First-principles data

| Crystal | Case | Method | Remark | Binding energy of occupied level 9 (counted from the highest, with levels of like energy grouped) [eV] | Binding energy of occupied level 10 (counted from the highest, with levels of like energy grouped) [eV] | Binding energy of occupied level 11 (counted from the highest, with levels of like energy grouped) [eV] | Binding energy of occupied level 12 (counted from the highest, with levels of like energy grouped) [eV] | Binding energy of occupied level 13 (counted from the highest, with levels of like energy grouped) [eV] |
|---|---|---|---|---|---|---|---|---|
| gaseous CFCl2Br | name: bromodichlorofluoromethane | G0W0@ωB97X-D3(BJ)//ωB97X-D3(BJ) | not checked against measurements | 21.8 | 25.6 | 26.1 | 28.6 | 39.5 |